First-principles data

## Zr<sub>3</sub>GeO<sub>8</sub> (#121), N<sub>O</sub> center, site 8i at 0.21 0.21 0.41
r2SCAN with HSE06 band edges results
remark: further charges may be stable
transition level above valence band (+3/+2): 1.23 eV
transition level below conduction band (+3/+2): 4.49 eV
transition level above valence band (+2/+1): 1.55 eV
transition level below conduction band (+2/+1): 4.18 eV
transition level above valence band (+1/-1): 1.92 eV
transition level below conduction band (+1/-1): 3.80 eV

## θ-Al2O3 (C2/m), Ga on Al's site next to a vacancy of Al
HSE06 hybrid DFT results
binding energy (positive if they attract) (between neutral defects): -0.17 eV